First-principles data

Within transition-state theory on r2SCAN+rVV10, the reaction O-[C5H13O2Si]* + MoO2Cl2 → O-MoO2Cl* + [C5H13O2Si]Cl* at a full inhibitor layer of trimethoxy(propyl)silane (bound by Si(nPr)(OMe)3 + H* → SiC5H13O2* + CH4O; 2.5 per nm²), less one molecule per cell, on amorphous HfO2 with 6.7 OH per nm² (1.19 nm² cell, gas at 10 Pa) (remark: not checked against measurements; one patch of a glass that a learned potential made; with estimated vibrations) is found to have a lg(A/s⁻¹) for the forward reaction of the adsorbed reactant, T = 400 °C of 13.2 and a log10 of the first-order rate constant for reaction of the adsorbed species, in s⁻¹, at 400 °C of 2.0.
Within transition-state theory on r2SCAN+rVV10, the reaction O-H* + MoO2Cl2 → O-MoO2Cl* + HCl at a full inhibitor layer of 1,2,4-triazole (bound by triazole + OH* → C2H2N3* + H2O; 3.4 per nm²) on amorphous SiO2 with 4.1 OH per nm² (1.45 nm² cell, gas at 10 Pa) (remark: not checked against measurements; one patch of a glass that a learned potential made; the slab has a lower form; with estimated vibrations) is found to have a lg(A/s⁻¹) for the forward reaction of the adsorbed reactant, T = 400 °C of 13.2 and a log10 of the first-order rate constant for reaction of the adsorbed species, in s⁻¹, at 400 °C of -5.6.
Within transition-state theory on r2SCAN+rVV10, the reaction Mo(CO)6 → Mo(CO)5* + CO at a full inhibitor layer of acetylacetone (enol) (bound by Hacac + NH2* → C5H7O2* + NH3; 3.4 per nm²) on amorphous Si3N4, surface groups: 4.3 NH2/nm² + 4.3 NH/nm² (1.16 nm² supercell, gas pressure 10 Pa) (remark: not checked against measurements; from a constrained structure, not a true saddle; its edge-sharing tetrahedra may be unusually reactive; one patch of a glass that a learned potential made; the slab has a lower form; with estimated vibrations) is found to have a lg(A/s⁻¹) for the forward reaction of the adsorbed reactant, T = 250 °C of 12.2 and a log10 of the first-order rate constant for reaction of the adsorbed species, in s⁻¹, at 250 °C of -45.0.
Within transition-state theory on r2SCAN+rVV10, the reaction [C4H7O]* + Hf(MeCp)2Me(OMe) → Me* + [C4H7O]Hf(MeCp)2(OMe)* (Hf(MeCp)2Me(OMe) = methoxo(methyl)bis(methylcyclopentadienyl)hafnium) at a full inhibitor layer of butanal (bound by butanal → C4H7O* + ½ H2; 4.0 per nm²), less one molecule per cell, on clean tungsten (110) surface (1.48 nm² supercell, gas pressure 10 Pa) (remark: not checked against measurements; from a constrained structure, not a true saddle; with estimated vibrations) is found to have a lg(A/s⁻¹) for the forward reaction of the adsorbed reactant, T = 250 °C of 9.7 and a log10 of the first-order rate constant for reaction of the adsorbed species, in s⁻¹, at 250 °C of 0.7.
The reaction O-[C3H7Cl2Si]* + MoCl5 → O-MoCl4* + [C3H7Cl2Si]Cl at a full inhibitor layer of trichloro(propyl)silane (bound by Si(nPr)Cl3 + H* → SiC3H7Cl2* + HCl; 2.7 per nm²), less one molecule per cell, on OH-terminated amorphous Al2O3 (7.2 OH nm⁻²) (1.11 nm² supercell, gas pressure 10 Pa) was studied in transition-state theory on r2SCAN+rVV10 (remark: not checked against measurements; an unconfirmed saddle; one patch of a glass that a learned potential made; the slab has a lower form; with estimated vibrations), where its lg(A/s⁻¹) for the forward reaction of the adsorbed reactant, T = 400 °C equals 13.2 and its log10 of the first-order rate constant for reaction of the adsorbed species, in s⁻¹, at 400 °C equals 0.5.
Within transition-state theory on r2SCAN+rVV10, the reaction Et2S → C2H5S* + C2H5* (Et2S = diethyl sulfide) on clean ruthenium (0001) surface (1.01 nm² supercell, gas pressure 10 Pa) (remark: this method missed its lab check on sticking probabilities; a lower path may exist; with estimated vibrations) is found to have a lg(A/s⁻¹) for the forward reaction of the adsorbed reactant, T = 250 °C of 12.9 and a log10 of the first-order rate constant for reaction of the adsorbed species, in s⁻¹, at 250 °C of 5.5.
The reaction MoF6 → MoF6* (between the inhibitors) at a full inhibitor layer of butylphosphonic acid (bound by BuPO3H2 → PC4H10O3* + ½ H2; 5.6 per nm²), less one molecule per cell, on clean (100)-oriented TiN surface (1.78 nm² supercell, gas pressure 10 Pa) was studied in transition-state theory on r2SCAN+rVV10 (remark: not checked against measurements; from a constrained structure, not a true saddle; the adsorbed precursor is ionized, so this holds only at about one per cell; the top may be a constrained point on the way into the layer; with estimated vibrations), where its lg(A/s⁻¹) for the forward reaction of the adsorbed reactant, T = 400 °C equals 12.2 and its log10 of the first-order rate constant for reaction of the adsorbed species, in s⁻¹, at 400 °C equals 10.7.
Within transition-state theory on r2SCAN+rVV10, the reaction [C4H9S]* + MoOF4 → F* + [C4H9S]MoOF3* at a full inhibitor layer of butanethiol (bound by BuSH → C4H9S* + ½ H2; 5.9 per nm²) on clean molybdenum (110) surface (1.54 nm² supercell, gas pressure 10 Pa) (remark: not checked against measurements; from a constrained structure, not a true saddle; the adsorbed precursor is ionized, so this holds only at about one per cell; the top may be a constrained point on the way into the layer; with estimated vibrations) is found to have a lg(A/s⁻¹) for the forward reaction of the adsorbed reactant, T = 400 °C of 12.2 and a log10 of the first-order rate constant for reaction of the adsorbed species, in s⁻¹, at 400 °C of 4.0.
The reaction O-H* + HfCl4 → O-HfCl3* + HCl at a full inhibitor layer of (dimethylamino)trimethylsilane (bound by SiMe3(NMe2) + H* → SiC3H9* + C2H7N; 3.9 per nm²) on OH-terminated amorphous Ta2O5 (4.7 OH nm⁻²) (1.27 nm² supercell, gas pressure 10 Pa) was studied in transition-state theory on r2SCAN+rVV10 (remark: not checked against measurements; a higher saddle may lie on the way; an unconfirmed saddle; one patch of a glass that a learned potential made; the slab has a lower form; with estimated vibrations), where its lg(A/s⁻¹) for the forward reaction of the adsorbed reactant, T = 250 °C equals 12.1 and its log10 of the first-order rate constant for reaction of the adsorbed species, in s⁻¹, at 250 °C equals -14.3.
The reaction [C6H6N]* + Hf(NMe2)4 → NMe2* + [C6H6N]Hf(NMe2)3 (Hf(NMe2)4 = tetrakis(dimethylamido)hafnium) at a full inhibitor layer of aniline (bound by aniline + OH* → C6H6N* + H2O; 4.2 per nm²), less one molecule per cell, on Cu2O(100) with 5.6 bridging OH per 100 Å² (model for the native oxide on copper) (1.43 nm² supercell, gas pressure 10 Pa) was studied in transition-state theory on r2SCAN+rVV10 (remark: not checked against measurements; a higher saddle may lie on the way; an unconfirmed saddle; with estimated vibrations), where its lg(A/s⁻¹) for the forward reaction of the adsorbed reactant, T = 250 °C equals 8.8 and its log10 of the first-order rate constant for reaction of the adsorbed species, in s⁻¹, at 250 °C equals -16.2.